We ran PBEsol on HSE06 geometries on manganese on the magnesium site in rocksalt MgO (spin-5/2 center with net charge 0 and approximately cubic (O_h) symmetry) and found that its net spin on all the Mg atoms is 0.05 electrons, its net spin on all the Mn atoms is 4.45 electrons and its net spin on all the O atoms is 0.50 electrons.